Cr₅Fe₃ (#65) by MACE-MPA-0 (machine-learned potential) -> bulk modulus B0 173 GPa
Rh7Cd (Fm-3m) by hybrid DFT (HSE06) -> bulk modulus B0 252 GPa
Sr3Al2In4 (C2/m) by DFT (PBEsol) -> bulk modulus B0 39 GPa
AgLiWO₄ (#82), cell parameters taken from NaLiWO₄ by PET-OMat-S (machine-learned potential) -> bulk modulus B0 32 GPa